Computed values

Calculations on a Ga atom (bonded to 4 O at 1.80 to 1.92 Å) in a-InGaZnO<sub>4</sub> (low density, 4.75 g/cc) (quenched sample no. 1, free of defects) with r2SCAN (remark: such values missed their lab check; a learned potential made the glass) yield a quadrupole coupling C_Q of ⁷¹Ga of -21.5 MHz and a field-gradient asymmetry η of 0.38.

With r2SCAN with semicore states, we obtain for a Ga atom (bonded to 4 O at 1.80 to 1.89 Å) in Ga<sub>2</sub>O<sub>3</sub> (amorphous) (quenched sample no. 4, free of defects) (remark: such values missed their lab check; a learned potential made the glass) a quadrupole coupling C_Q of ⁷¹Ga of -12.2 MHz.

Calculations on a Ga atom (bonded to 4 O; 3.09 Å from the defect) at interstitial H (charge -1; as H on metal; nearest metals Zn at 1.7 Å, Ga at 1.7 Å, Zn at 2.3 Å, Zn at 2.7 Å and Ga at 3.1 Å) in non-crystalline In–Ga–Zn oxide with [In]:[Ga]:[Zn] = 4:1:1 with LAK on r2SCAN geometries (remark: such values missed their lab check; a learned potential made the glass; usually not the lowest form at this charge) yield a quadrupole coupling C_Q of ⁷¹Ga of 14.3 MHz.

Calculations on a Ga atom (bonded to 5 O; 1.99 Å from the defect) at an O vacancy holding one H (charge -1; as H on metal; the missing O was bonded to 1 Ga and 3 Zn; nearest metals Ga at 1.6 Å, Zn at 1.6 Å, Ga at 2.0 Å, Ga at 3.2 Å and Ga at 3.3 Å) in non-crystalline In–Ga–Zn oxide with [In]:[Ga]:[Zn] = 1:3:2 with r2SCAN (remark: such values missed their lab check; a learned potential made the glass; it may ionize in a larger cell; metals trap two of the electrons, and in HSE06 such forms are almost never as stable as charge +1) yield a quadrupole coupling C_Q of ⁷¹Ga of -15.5 MHz and a field-gradient asymmetry η of 0.84.

Calculations on a Ga atom (bonded to 4 O at 1.77 to 1.87 Å) in amorphous Ga-Zn mixed oxide with a molar Ga-to-Zn ratio of 5:1 (quenched sample no. 1, free of defects) with r2SCAN with semicore states (remark: such values missed their lab check; a learned potential made the glass) yield a quadrupole coupling C_Q of ⁷¹Ga of -20.4 MHz.

Calculations on a Ga atom (bonded to 4 O at 1.80 to 1.98 Å) in amorphous In-Ga-Zn oxide (In:Ga:Zn = 1:3:6) (defect-free, quenched sample 2) with HSE06 on r2SCAN geometries (remark: such values missed their lab check; a learned potential made the glass) yield a quadrupole coupling C_Q of ⁷¹Ga of 31.6 MHz.

Calculations on a Ga atom (bonded to 4 O at 1.78 to 1.91 Å) in amorphous In-Ga oxide (In:Ga = 3:1) (defect-free, quenched sample 2) with HSE06 on r2SCAN geometries (remark: such values missed their lab check; a learned potential made the glass) yield a quadrupole coupling C_Q of ⁷¹Ga of -19.7 MHz.

With r2SCAN with semicore states, we obtain for a Ga atom (bonded to 4 O at 1.83 to 1.88 Å) in amorphous In-Ga mixed oxide with a molar In-to-Ga ratio of 2:1 (quenched sample no. 1, free of defects) (remark: such values missed their lab check; a learned potential made the glass; the sign means little, as η is near 1) a quadrupole coupling C_Q of ⁷¹Ga of -10.2 MHz.